Compound, Case, Functional, Remark, Diffusion jump length λ [Å], Maximum net displacement of a glass atom in the jump over the barrier [Å], Energy barrier for that single jump from its higher-energy side at coarser settings [eV], Activation energy for that single hop out of the deeper well (coarser computational settings) [eV]
GeS2 in non-crystalline form, "one Ne atom, at the migration bottleneck of one glass model, centred 2.69 Å from the nearest atom before gas insertion, tightest contact 2.78 Å from guest Ne to host S", r²SCAN+rVV10, "a learned potential made the glass; the top is approximate, as no saddle converged", 3.4, 0.4, 0.11, 0.12
bond-switch-generated a-SiO2 of normal density, "one HCl molecule, at one cell's bottleneck, in a ring of 7 Si and 7 O atoms, centred 2.27 Å from the nearest atom of the undisturbed glass, closest contact H to O 1.92 Å", r²SCAN+rVV10, "the glass is a bond-switching model; the top is approximate, as no saddle converged", 4.5, 0.5, 0.60, 0.65
amorphous InGaZnO4, "one N2 molecule, at one cell's bottleneck, in a ring of 4 In, 2 Zn and 6 O atoms, centred 1.84 Å from the nearest atom of the undisturbed glass, closest contact N to Zn 2.06 Å", r²SCAN+rVV10, a learned potential made the glass; bonds of the glass change; a lower path may be missing, 2.4, 2.1, 1.00, 1.20
amorphous SiO2 with one OH group per six Si atoms (Si36O75H6 model), "one Cl2 molecule, at the migration bottleneck of one glass model, centred 0.73 Å from the nearest atom before gas insertion, tightest contact 2.31 Å from guest Cl to host H", r²SCAN+rVV10, the glass is a bond-switching model, 2.0, 0.5, 0.15, 0.28
amorphous TiSi2O6, "one He atom, at one cell's bottleneck, in a ring of 3 Ti, 4 Si and 7 O atoms, centred 2.07 Å from the nearest atom of the undisturbed glass, closest contact He to O 2.25 Å", r²SCAN+rVV10, a learned potential made the glass, 4.4, 0.0, 0.28, 0.29
amorphous CaMgSi2O6, "one He atom, at one cell's bottleneck, in a ring of 2 Ca, 1 Mg, 1 Si and 4 O atoms, centred 1.98 Å from the nearest atom of the undisturbed glass, closest contact He to Ca 2.15 Å", r²SCAN+rVV10, a learned potential made the glass, 5.0, 0.1, 0.54, 0.57
LaAlO3 in non-crystalline form, "one Ne atom, at one cell's bottleneck, in a ring of 1 Al, 3 La and 4 O atoms, centred 1.43 Å from the nearest atom of the undisturbed glass, closest contact Ne to O 2.36 Å", r²SCAN+rVV10, "a learned potential made the glass; bonds of the glass change; the top is approximate, as no saddle converged", 4.4, 0.4, 1.14, 1.60